Relaxed structures from a DFT study of Mo substituting for Ni at the (101) twin boundary in MnP-type NiSi

They can include metastable forms and reference structures, such as a clean host or a free molecule. Learned potentials proposed many of the starting structures, and made any amorphous part.

A slab (MoNi111Si112), relaxed in r2SCAN with the first 40 atoms held:
224
Lattice="6.6893 7.5588 0 -6.6893 7.5588 0 0 0 38.27" pbc="T T F"
Ni -0.835 4.032 16.086
Ni -0.835 11.591 16.086
Ni 2.51 3.987 16.232
Si -2.513 5.596 16.167
Si 0.843 5.596 16.166
Si 4.176 5.596 16.167
Ni 2.51 11.546 16.232
Si 0.843 13.155 16.166
Ni -5.717 7.916 16.297
Ni -2.641 7.917 16.297
Ni 0.972 7.916 16.297
Ni 4.048 7.916 16.297
Ni -2.233 2.606 17.647
Ni 0.563 2.605 17.648
Ni -2.233 10.165 17.647
Ni 0.563 10.163 17.648
Si -0.835 8.24 17.679
Si 5.854 8.24 17.679
Si -4.179 8.942 17.774
Si 2.51 8.942 17.774
Si -4.178 5.164 18.203
Si 2.511 5.164 18.203
Si -0.835 4.461 18.295
Ni -2.232 6.383 18.331
Ni 0.562 6.382 18.329
Ni 4.457 6.383 18.331
Si -0.835 12.02 18.295
Ni 0.562 13.941 18.329
Ni -2.638 4.144 19.686
Ni 0.971 4.143 19.681
Ni -2.638 11.704 19.686
Ni 0.971 11.702 19.681
Si 0.845 1.825 19.814
Ni -4.18 7.777 19.752
Ni 2.509 7.777 19.752
Si -2.514 9.383 19.81
Si 0.845 9.383 19.814
Si 4.175 9.383 19.81
Ni -0.833 7.823 19.89
Ni 5.856 7.823 19.89
Ni -0.835 3.483 6.493
Ni 2.509 3.48 6.496
Si -4.18 5.721 6.548
Si 2.511 5.721 6.549
Ni -5.849 7.279 6.548
Ni -2.512 7.28 6.549
Ni 0.842 7.28 6.548
Ni 4.18 7.279 6.549
Ni -0.835 11.04 6.493
Ni 2.509 11.039 6.496
Si -0.835 5.726 6.551
Si -0.835 13.282 6.55
Si -0.835 1.274 7.085
Si -4.181 8.832 7.094
Si -0.836 8.831 7.086
Si 2.51 8.832 7.095
Si -2.506 3.148 7.88
Si 0.835 3.148 7.88
Si -2.506 10.706 7.88
Si 0.835 10.706 7.88
Si -2.507 6.268 8.539
Si 0.837 6.268 8.538
Si 4.184 6.268 8.539
Si 0.837 13.827 8.539
Ni -0.835 4.717 8.748
Ni 2.51 4.717 8.748
Ni -0.835 12.274 8.749
Ni 2.509 12.275 8.748
Ni 0.831 0.975 8.788
Ni -2.503 8.533 8.788
Ni 0.832 8.533 8.788
Ni 4.188 8.533 8.788
Ni -4.18 6.922 10.15
Ni 2.51 6.922 10.15
Ni -2.508 3.211 10.178
Ni 0.836 3.211 10.178
Ni -0.835 6.919 10.156
Ni 5.854 6.92 10.156
Ni -2.508 10.77 10.178
Ni 0.836 10.77 10.178
Si -0.837 1.619 10.32
Si -4.181 9.183 10.303
Si -0.837 9.178 10.319
Si 2.509 9.183 10.303
Si -0.834 4.714 10.988
Si 2.511 4.719 10.983
Si -0.834 12.272 10.988
Si 2.511 12.278 10.983
Si -5.854 6.637 11.704
Si -2.505 6.638 11.705
Si 0.835 6.638 11.704
Si 4.184 6.638 11.705
Si 0.837 2.176 12.283
Si -2.505 9.734 12.283
Si 0.837 9.735 12.283
Si 4.184 9.734 12.283
Ni -4.179 8.157 12.445
Ni 2.51 8.157 12.445
Ni -0.834 8.156 12.487
Ni 5.856 8.156 12.488
Ni -2.512 4.431 12.551
Ni 0.845 4.431 12.551
Ni -2.512 11.989 12.551
Ni 0.845 11.99 12.551
Ni -0.836 2.787 13.848
Ni -0.836 10.346 13.848
Ni -4.18 10.383 13.854
Ni 2.509 10.383 13.854
Ni -5.858 6.643 13.975
Ni -2.504 6.643 13.975
Ni 0.832 6.643 13.975
Ni 4.186 6.643 13.975
Si -0.835 5.077 14.112
Si -0.835 12.636 14.112
Si -4.18 5.074 14.173
Si 2.51 5.075 14.173
Si -4.18 8.181 14.673
Si 2.51 8.181 14.673
Si -0.835 8.146 14.798
Si 5.854 8.145 14.798
Si 0.834 2.522 15.405
Si -2.506 10.081 15.405
Si 0.835 10.081 15.405
Si 4.183 10.08 15.405
Si -2.507 6.31 20.571
Si 0.831 6.308 20.569
Si 4.186 6.311 20.57
Si 0.836 13.867 20.57
Si -0.833 4.371 21.176
Si -0.834 11.932 21.176
Si 2.508 4.41 21.297
Si 2.509 11.966 21.307
Si -4.18 8.86 21.814
Si 2.508 8.867 21.809
Si -0.833 1.304 21.873
Si -0.835 8.863 21.872
Ni -2.502 2.87 22.008
Ni 0.834 2.868 22.009
Ni -2.505 10.427 22.006
Ni 0.829 10.43 22.009
Ni -4.18 6.612 22.124
Ni -0.837 6.576 22.128
Ni 2.507 6.615 22.115
Ni -0.833 14.135 22.126
Ni -2.513 8.212 23.441
Ni 0.852 8.223 23.45
Ni 4.168 8.221 23.434
Ni -0.828 4.374 23.483
Ni 2.508 4.369 23.52
Ni -5.844 8.214 23.454
Ni -0.832 11.937 23.483
Ni 2.507 11.94 23.538
Si -2.504 5.954 23.685
Si 0.842 5.96 23.667
Si 4.18 5.954 23.663
Si 0.837 13.522 23.691
Si -2.503 2.865 24.275
Si 0.838 2.856 24.28
Si -2.512 10.413 24.27
Si 0.834 10.431 24.284
Si -4.175 8.484 25.034
Si -0.831 8.5 25.009
Si 2.513 8.52 25.027
Si 5.845 8.498 25.013
Si -0.818 5.399 25.617
Si 2.507 5.395 25.622
Si -0.853 12.965 25.619
Si -4.18 5.431 25.657
Ni -0.838 3.145 25.836
Ni 2.513 3.131 25.846
Ni -5.873 6.997 25.836
Ni -2.486 6.989 25.797
Ni 0.848 6.989 25.795
Ni 4.168 6.994 25.76
Ni -0.853 10.712 25.831
Ni 2.52 10.723 25.86
Ni 0.857 4.739 27.156
Ni 4.156 4.722 27.174
Ni -2.473 4.776 27.179
Ni 0.813 12.389 27.173
Ni -4.157 8.468 27.307
Ni -0.816 8.489 27.277
Ni 5.814 8.49 27.286
Ni 2.511 8.56 27.303
Si 0.842 2.461 27.407
Si 0.814 10.103 27.392
Si -2.494 10.049 27.468
Si 4.19 10.116 27.493
Si 4.097 6.924 27.994
Si -2.415 6.952 28.078
Si 0.892 6.952 28.066
Si -5.917 7.013 28.185
Si -4.168 5.061 28.722
Si -0.89 12.657 28.741
Si -0.776 5.039 28.765
Si 2.498 5.039 28.797
Si -0.847 2.008 29.385
Ni 0.86 3.484 29.424
Si -4.159 9.51 29.43
Si -0.799 9.526 29.435
Ni 0.774 11.176 29.363
Si 2.457 9.728 29.494
Ni -2.485 3.632 29.628
Ni -4.053 7.203 29.608
Ni -0.735 7.202 29.64
Ni -2.499 11.121 29.6
Ni 5.554 7.255 29.674
Mo 2.579 7.319 29.879
Si -2.476 5.878 30.778
Si 4.163 5.689 30.94
Ni 2.115 12.613 30.939
Ni -0.457 4.978 31.012
Si -5.894 6.973 31.01
Ni -0.434 12.622 30.965
Ni 2.053 4.933 31.056
Si 4.131 8.971 31.128
Si -2.498 9.541 31.388
Ni -0.378 1.307 31.462
Si 0.733 6.84 31.527
Ni -4.6 8.822 31.508
Ni -0.411 8.846 31.529
Si 0.802 10.777 31.623
Si 0.833 3.13 31.735
Ni 1.98 8.884 31.809
